First-principles data

We ran r²SCAN on the (001) surface plane of monoclinic SrPtP (strontium platinum phosphide) (P21/c) and found that its surface energy per unit area is 0.7 J/m2.